DFT results

## trigonal ordered Sn₀.₄₃₇₅Ge₀.₅₆₂₅ (space group P3m1, trigonal), neutral V(Sn) defect (site 7 of 7), 48 atoms per supercell
optB86b-vdW results
calculated occupied-unoccupied gap: 0.000 eV

## monoclinic Ba1 Ge1 Si1 (space group P2/c, monoclinic)
r2SCAN results
DOS within ~0.4 eV of E_F: 0.209 states/eV per atom

## orthorhombic Al2 Ba1 Se4 (space group Cccm, orthorhombic)
r2SCAN+D3(BJ) results
formation energy: -1.52 eV atom⁻¹

## InGa5As3Sb3 (space group Pm), neutral Sb vacancy (next to 4 Ga), 24-atom cell, from the pure elements
r2SCAN+SOC results
remark: doubtful: it includes the strain energy of another functional's geometry
E_form: 2.86 eV

## monoclinic ordered Ru₃Al₂Si₀.₅Ge₀.₅ (space group C2/m, monoclinic)
PET-MAD-S 1.6 (machine-learned potential) results
S-wave velocity of the polycrystalline material: 3.666 km s⁻¹
θ_D from the mean sound velocity: 515.2 K

## Cr2NbMoN4 (space group P3m1), neutral Cr vacancy (site 2 of 2), 32-atom cell
PBEsol results
DOS within ~0.4 eV of E_F: 0.460 states/eV per atom
spin polarization near the Fermi level: -5.11 %
total spin magnetic moment of the cell: 2.261 μ_B
largest single-site spin moment (m_max): 0.669 μ_B

## MnIr2Al4 (space group R-3m), (0001) surface, 20.1 Å film
HSE06 results
magnetic moment per atom: 0.50 μ_B/atom

## tetragonal Hf1 Mo3 Nb2 (space group P4/mmm, tetragonal)
HSE06 results
DOS within ~0.4 eV of E_F: 0.901 states/eV per atom